DFT results

1. Li3CrO3H3 (No. 146): HSE06 (remark: doubtful) electron effective mass 4.63 m_e
2. Th2FeSnN2As2 (No. 115): rSCAN enthalpy of formation -1.06 eV per atom
3. InNbPt2 (No. 123): r2SCAN density of electronic states g(E) within roughly 0.2 eV on either side of the Fermi level 0.666 states/eV per atom
4. BaZn2As2 (No. 164): r2SCAN-L photon energy at which the absorption coefficient reaches 10 μm⁻¹ 1.618 eV, R at 589 nm 41.14 %, 589 nm refractive index 3.986, optical extinction coefficient at a wavelength of 589 nm 1.494, 193 nm refractive index 1.050, optical extinction coefficient at a wavelength of 193 nm 2.205
5. TiIr3Ga2 (P4/mmm), at 5 GPa: HSE06 volume per atom 13.8 Å³/atom
6. CuTa2W5 (No. 6): r2SCAN enthalpy of formation 0.12 eV per atom
7. C4H5F2NO2 (No. 14), at 4.5 GPa: r2SCAN+D3(BJ) (remark: doubtful) hole eff. mass (directional harmonic avg.) 7.161 m_e
8. Zr2NiAsP (No. 194): r2SCAN volume per atom 16.7 Å³/atom
9. PdAu4Ag3 (No. 139), +2.4% isotropic strain within the (001) plane: HSE06 density of electronic states g(E) within roughly 0.2 eV on either side of the Fermi level 0.260 states/eV per atom, elastic strain energy 4.412 meV per atom, mean in-plane normal stress in the tension-positive convention 1.067 GPa
10. BeHgZn3Se5 (No. 44): SCAN+rVV10 volume per atom 22.4 Å³/atom
11. Rh6PtCu (No. 12), lattice parameters set to Rh6NiCu values: r2SCAN average nearest-neighbour interatomic distance 2.609 angstrom, average distance from the Pt site to its 12 nearest neighbors 2.667 angstrom
12. C4H2N10O7 (No. 7), at 3 GPa: DD-PBE0 calculated band gap Eg 4.16 eV
13. ErSb2O4Cl (No. 123): r2SCAN enthalpy of formation -2.14 eV per atom
14. FeCoAl4O8 (No. 216): MACE-MPA-0 (machine-learned potential) (remark: not the ground state) Voigt–Reuss–Hill shear modulus 78.57 GPa, isotropic Young's modulus in the Voigt–Reuss–Hill (VRH) scheme 206.9 GPa, elastic stiffness constant C11 251.2 GPa, elastic stiffness constant C12 156.3 GPa, elastic stiffness constant C44 110.2 GPa, isotropic Poisson ratio (VRH) 0.317
15. ZrTa2Ti3Ge2Si (No. 38): r2SCAN volume per atom 16.6 Å³/atom
16. Hf3Pt2FeAl3 (No. 189): HSE06 lowest optical phonon frequency at Γ (imaginary shown as negative) -221.7 cm^-1